compound, symmetry, theory, remark, distance from oxygen to the closest atom in its first coordination shell [angstrom], maximum distance from O to its first-shell neighbors [angstrom]
Ba2IrO6, Fm-3m, DFT (r2SCAN), doubtful, 1.865, 1.865
C₂₉H₂₃OP, "Cc, no. 9", rVV10, -, 1.512, 1.512